First-principles data

| Crystal | Symmetry | System | Theory | Remark | Result |
|---|---|---|---|---|---|
| β-cristobalite SiO2 | I-42d | +2.4% biaxial strain in the (100) plane, other dimensions held | non-SCC DFTB (tight binding) | - | strain energy per atom 6.098 meV/atom; half-trace of the in-plane stress tensor (compression negative) 2.854 GPa |
| Y2Ni2Zn | Immm | +0.75% shear strain between [100] and [010] | PET-OMat-S (machine-learned potential) | - | strain energy per atom 0.161 meV/atom; τ 0.374 GPa |
| γ-CuTi-type TiAg | - | +0.8% uniaxial strain along [110] | PET-OMAD-S (machine-learned potential) | - | strain energy per atom 0.071 meV/atom; uniaxial stress σ (positive in tension) 0.163 GPa |
| 2H-Si | - | +0.75% shear strain between [11-20] and [0001] | DFT (PBEsol) | - | strain energy per atom 0.167 meV/atom; τ 0.356 GPa |
| Pd2CuIn | P4/mmm | -2% biaxial strain in the (110) plane | PET-OMat-S (machine-learned potential) | - | strain energy per atom 8.202 meV/atom; half-trace of the in-plane stress tensor (compression negative) -4.141 GPa |
| CdTl4P4Se | R3m | +1.2% uniaxial strain along [1-100] | DFT (r2SCAN) | - | strain energy per atom 0.778 meV/atom; uniaxial stress σ (positive in tension) 0.802 GPa |
| PtFe15 | Pm-3m | +1% uniaxial strain along [001], other dimensions held | MACE-MPA-0 (machine-learned potential) | - | strain energy per atom 0.986 meV/atom; uniaxial stress σ (positive in tension) 2.555 GPa |
| CaSn2Bi2 | R-3m | -1% biaxial strain in the (10-10) plane | PET-OMAD-S (machine-learned potential) | - | strain energy per atom 1.151 meV/atom; half-trace of the in-plane stress tensor (compression negative) -0.576 GPa |
| CuNbO3 | P21/c | +2% biaxial strain in the (001) plane | DFT (LDA) | - | strain energy per atom 7.702 meV/atom; half-trace of the in-plane stress tensor (compression negative) 5.990 GPa |
| MnCo3 | P63/mmc | -1% biaxial strain in the (0001) plane | DFT (r2SCAN) | doubtful | strain energy per atom 3.436 meV/atom; half-trace of the in-plane stress tensor (compression negative) -4.189 GPa |
| Mn3Si | Fm-3m | -0.5% biaxial strain in the (001) plane | MACE-MPA-0 (machine-learned potential) | - | strain energy per atom 0.357 meV/atom; half-trace of the in-plane stress tensor (compression negative) -1.055 GPa |
| S | P3221 | +1% uniaxial strain along [0001] | rev-vdW-DF2 | doubtful: it relaxed to a cell whose proportions differ from the given one's by over 8% | strain energy per atom 0.901 meV/atom; uniaxial stress σ (positive in tension) 1.215 GPa |